LAK on r2SCAN geometries predicts that an O atom (bonded to 2 In, 1 Ga and 1 Zn; 3.30 Å from the defect) at an O vacancy (charge 0; the missing O was bonded to 2 Ga and 1 Zn; nearest metals Zn at 1.5 Å, Ga at 1.6 Å, Ga at 2.3 Å, Ga at 2.5 Å and Ga at 3.4 Å) in amorphous In-Ga-Zn-O (In:Ga:Zn = 2:1:1) (remark: such values missed their lab check; a learned potential made the glass) has a C_Q(¹⁷O) of 2.29 MHz.
LAK on r2SCAN geometries predicts that an O atom (neighbours Zn at 1.87 Å (which has 4 O), Zn at 1.88 Å (3 O), Zn at 1.94 Å (4 O); 2.78 Å from the defect) at interstitial H (charge -1; as H on metal; nearest metals Zn at 1.6 Å, Zn at 1.8 Å, Zn at 1.9 Å, Zn at 3.3 Å and Zn at 3.4 Å) in amorphous Ga-Zn oxide (Ga:Zn = 1:5) (remark: such values missed their lab check; a learned potential made the glass; usually not the lowest form at this charge) has a C_Q(¹⁷O) of 3.61 MHz and a quadrupolar asymmetry parameter η$_Q$ of 0.57.
LAK on r2SCAN geometries gives an O atom (bonded to 1 In and 3 Zn; 3.23 Å from the defect) at an O vacancy (charge 0; the missing O was bonded to 3 In and 1 Zn; nearest metals Zn at 1.6 Å, In at 1.9 Å, In at 2.5 Å, In at 2.9 Å and In at 3.1 Å) in amorphous In-Ga-Zn-O (In:Ga:Zn = 3:1:2) (remark: such values missed their lab check; a learned potential made the glass; it may ionize in a larger cell) a C_Q(¹⁷O) of 1.88 MHz.
LAK on r2SCAN geometries gives an O atom (bonded to 3 In; 2.57 Å from the defect) at interstitial H (charge -1; as a hydroxyl; nearest metals In at 2.6 Å, In at 2.8 Å, In at 2.8 Å, In at 2.9 Å and Ga at 3.0 Å) in amorphous In-Ga-O with In:Ga = 3:1 (remark: such values missed their lab check; a learned potential made the glass; the structure isn't a minimum in HSE06; it may ionize in a larger cell; metals trap two of the electrons, and in HSE06 such forms are almost never as stable as charge +1; includes a lasting rearrangement of the glass) a C_Q(¹⁷O) of 4.91 MHz.
LAK on r2SCAN geometries gives an O atom (bonded to 2 In and 2 Ga; 3.98 Å from the defect) at interstitial H (charge -1; as a hydroxyl; nearest metals Ga at 2.4 Å, Ga at 2.4 Å, Zn at 2.5 Å, In at 3.1 Å and In at 3.2 Å) in amorphous InGaZnO4 (cooled at 3 K/ps) (remark: such values missed their lab check; a learned potential made the glass; metals trap two of the electrons, and in HSE06 such forms are almost never as stable as charge +1; includes a lasting rearrangement of the glass) a C_Q(¹⁷O) of -2.13 MHz.
HSE06 on r2SCAN geometries gives an O atom (bonded to 2 In and 1 Zn; 2.33 Å from the defect) at an O vacancy (charge 0; the missing O was bonded to 2 In, 1 Ga and 1 Zn; nearest metals In at 1.6 Å, In at 2.0 Å, Zn at 2.5 Å, Ga at 2.8 Å and Zn at 3.6 Å) in amorphous In-Ga-Zn-O (In:Ga:Zn = 5:1:3) (remark: such values missed their lab check; a learned potential made the glass; the sign means little, as η is near 1) a C_Q(¹⁷O) of 3.36 MHz.
HSE06 on r2SCAN geometries predicts that an O atom (bonded to 3 Ga; to 2 Ga without the defect; 2.83 Å from the defect) at an O vacancy holding one H (charge -1; as H on metal; the missing O was bonded to 4 Ga; nearest metals Ga at 1.9 Å, Ga at 2.1 Å, Ga at 2.2 Å, Ga at 2.3 Å and Ga at 3.2 Å) in amorphous-phase Ga$_2$O$_3$ (remark: such values missed their lab check; a learned potential made the glass; metals trap two of the electrons, and in HSE06 such forms are almost never as stable as charge +1) has a C_Q(¹⁷O) of 5.70 MHz.
r2SCAN with semicore states predicts that an O atom (bonded to 2 In and 1 Ga at 1.86 to 2.09 Å) in amorphous In-Ga-Zn oxide (In:Ga:Zn = 1:1:2) (defect-free, quenched sample 3) (remark: such values missed their lab check; a learned potential made the glass) has a C_Q(¹⁷O) of 5.33 MHz.
r2SCAN gives an O atom (bonded to 1 In and 2 Ga at 1.84 to 2.21 Å) in amorphous In-Ga-Zn-O (In:Ga:Zn = 1:4:1) (defect-free, melt-quenched sample 1) (remark: such values missed their lab check; a learned potential made the glass) a C_Q(¹⁷O) of 5.82 MHz and a quadrupolar asymmetry parameter η$_Q$ of 0.21.
LAK on r2SCAN geometries predicts that an O atom (bonded to 1 In and 2 Zn; 3.60 Å from the defect) at interstitial H (charge -1; as a hydroxyl; nearest metals Zn at 2.1 Å, In at 2.4 Å, Zn at 2.5 Å, Zn at 2.6 Å and Zn at 2.9 Å) in amorphous In-Ga-Zn-O (In:Ga:Zn = 5:1:6) (remark: such values missed their lab check; a learned potential made the glass; the structure isn't a minimum in HSE06; it may ionize in a larger cell; metals trap two of the electrons, and in HSE06 such forms are almost never as stable as charge +1; includes a lasting rearrangement of the glass; the sign means little, as η is near 1) has a C_Q(¹⁷O) of 3.87 MHz.
HSE06 on r2SCAN geometries gives an O atom (bonded to 1 In and 2 Ga; 3.90 Å from the defect) at an O vacancy (charge 0; the missing O was bonded to 2 In and 1 Ga; nearest metals In at 1.8 Å, In at 2.3 Å, Ga at 3.0 Å, Ga at 3.1 Å and Ga at 3.3 Å) in amorphous In-Ga-O with In:Ga = 1:1 (remark: such values missed their lab check; a learned potential made the glass) a C_Q(¹⁷O) of -3.83 MHz.
r2SCAN predicts that an O atom (bonded to 3 In and 1 Zn; 2.94 Å from the defect) at an O vacancy (charge 0; the missing O was bonded to 3 In and 1 Zn; nearest metals Zn at 1.9 Å, In at 2.1 Å, In at 2.2 Å, In at 2.7 Å and Zn at 3.3 Å) in amorphous In-Zn oxide (In:Zn = 1:1) (remark: such values missed their lab check; a learned potential made the glass; the structure isn't a minimum in HSE06; it may ionize in a larger cell) has a C_Q(¹⁷O) of -2.59 MHz and a quadrupolar asymmetry parameter η$_Q$ of 0.38.
LAK on r2SCAN geometries predicts that an O atom (bonded to 1 In, 1 Ga and 2 Zn; 2.78 Å from the defect) at an O vacancy (charge +2; the missing O was bonded to 3 Ga; nearest metals Ga at 2.0 Å, Ga at 2.1 Å, Ga at 2.2 Å, Zn at 2.7 Å and Zn at 3.1 Å) in amorphous In-Ga-Zn oxide (In:Ga:Zn = 1:2:1) (remark: such values missed their lab check; a learned potential made the glass) has a C_Q(¹⁷O) of -3.11 MHz.
HSE06 on r2SCAN geometries gives an O atom (bonded to 2 In and 1 Ga; 2.69 Å from the defect) at an O vacancy holding two H (charge 0; as two H on metals; the missing O was bonded to 3 In; nearest metals In at 1.9 Å, In at 2.2 Å, In at 2.3 Å, Zn at 2.9 Å and Zn at 3.2 Å) in amorphous In-Ga-Zn-O (In:Ga:Zn = 4:2:3) (remark: such values missed their lab check; a learned potential made the glass) a C_Q(¹⁷O) of 5.33 MHz.
LAK on r2SCAN geometries predicts that an O atom (bonded to 1 In, 1 Ga and 1 Zn; 3.85 Å from the defect) at interstitial H (charge +1; as a hydroxyl; nearest metals In at 2.3 Å, In at 2.6 Å, In at 2.7 Å, In at 2.7 Å and Ga at 3.0 Å) in amorphous In-Ga-Zn oxide (In:Ga:Zn = 2:2:1) (remark: such values missed their lab check; a learned potential made the glass; includes a lasting rearrangement of the glass; the sign means little, as η is near 1) has a C_Q(¹⁷O) of 2.48 MHz.
LAK on r2SCAN geometries gives an O atom (neighbours Ga at 1.84 Å (which has 3 O), Ga at 1.89 Å (4 O), Zn at 2.01 Å (4 O); 1.87 Å from the defect) at an O vacancy holding one H (charge -1; as H on metal; the missing O was bonded to 3 Ga; nearest metals Ga at 1.4 Å, In at 2.1 Å, Zn at 2.4 Å, Ga at 3.3 Å and Ga at 3.4 Å) in amorphous In-Ga-Zn oxide (In:Ga:Zn = 1:3:2) (remark: such values missed their lab check; a learned potential made the glass; metals trap two of the electrons, and in HSE06 such forms are almost never as stable as charge +1; the sign means little, as η is near 1) a C_Q(¹⁷O) of 3.95 MHz and a quadrupolar asymmetry parameter η$_Q$ of 0.95.
HSE06 on r2SCAN geometries predicts that an O atom (bonded to 1 In and 3 Zn; 3.80 Å from the defect) at interstitial H (charge +1; as a hydroxyl; nearest metals Zn at 2.3 Å, Zn at 2.4 Å, Zn at 2.4 Å, Zn at 2.5 Å and Zn at 2.9 Å) in amorphous In-Zn-O with In:Zn = 1:5 (remark: such values missed their lab check; a learned potential made the glass; includes a lasting rearrangement of the glass) has a C_Q(¹⁷O) of -1.55 MHz.
HSE06 on r2SCAN geometries gives an O atom (bonded to 3 Ga at 1.87 to 1.99 Å) in amorphous In-Ga-Zn oxide (In:Ga:Zn = 2:3:1) (defect-free, quenched sample 2) (remark: such values missed their lab check; a learned potential made the glass) a C_Q(¹⁷O) of 5.77 MHz.
LAK on r2SCAN geometries gives an O atom (bonded to 2 In and 2 Zn; 3.39 Å from the defect) at an O vacancy holding two H (charge +2; as one H on metal and a hydroxyl; the missing O was bonded to 1 In and 3 Zn; nearest metals Zn at 1.9 Å, Zn at 1.9 Å, In at 2.4 Å, Zn at 2.5 Å and Zn at 3.0 Å) in amorphous In-Zn-O with In:Zn = 1:3 (remark: such values missed their lab check; a learned potential made the glass; the sign means little, as η is near 1) a C_Q(¹⁷O) of 2.01 MHz.
r2SCAN predicts that an O atom (bonded to 3 In and 1 Ga at 1.87 to 2.30 Å) in amorphous In-Ga-Zn-O (In:Ga:Zn = 3:1:1) (defect-free, melt-quenched sample 3) (remark: such values missed their lab check; a learned potential made the glass) has a C_Q(¹⁷O) of 2.70 MHz and a quadrupolar asymmetry parameter η$_Q$ of 0.05.
LAK on r2SCAN geometries gives an O atom (bonded to 3 Ga; 2.34 Å from the defect) at interstitial H (charge -1; as a hydroxyl; nearest metals Ga at 2.3 Å, Ga at 2.4 Å, Ga at 2.4 Å, Ga at 2.9 Å and Ga at 3.0 Å) in amorphous Ga-Zn-O with Ga:Zn = 5:1 (remark: such values missed their lab check; a learned potential made the glass; metals trap two of the electrons, and in HSE06 such forms are almost never as stable as charge +1) a C_Q(¹⁷O) of 5.31 MHz.
r2SCAN gives an O atom (bonded to 2 Ga and 1 Zn at 1.83 to 1.93 Å) in amorphous Ga-Zn-O with Ga:Zn = 2:1 (defect-free, melt-quenched sample 2) (remark: such values missed their lab check; a learned potential made the glass) a C_Q(¹⁷O) of 4.60 MHz and a quadrupolar asymmetry parameter η$_Q$ of 0.14.
HSE06 on r2SCAN geometries gives an O atom (bonded to 2 In, 1 Ga and 1 Zn; 2.95 Å from the defect) at an O vacancy (charge 0; the missing O was bonded to 1 In and 3 Zn; nearest metals Zn at 1.5 Å, Zn at 1.7 Å, Zn at 1.8 Å, In at 2.3 Å and Zn at 3.3 Å) in amorphous In-Ga-Zn-O (In:Ga:Zn = 1:1:4) (remark: such values missed their lab check; a learned potential made the glass) a C_Q(¹⁷O) of 2.16 MHz.
LAK on r2SCAN geometries predicts that an O atom (bonded to 3 Zn; 3.95 Å from the defect) at interstitial H (charge +1; as a hydroxyl; nearest metals Zn at 2.5 Å, Zn at 2.5 Å, Zn at 2.7 Å, Zn at 2.9 Å and Zn at 3.2 Å) in amorphous Ga-Zn-O with Ga:Zn = 1:2 (remark: such values missed their lab check; a learned potential made the glass; includes a lasting rearrangement of the glass) has a C_Q(¹⁷O) of 3.61 MHz.
LAK on r2SCAN geometries predicts that an O atom (bonded to 4 In at 2.12 to 2.23 Å) in amorphous In-Zn oxide (In:Zn = 5:1) (defect-free, quenched sample 1) (remark: such values missed their lab check; a learned potential made the glass) has a C_Q(¹⁷O) of 1.17 MHz.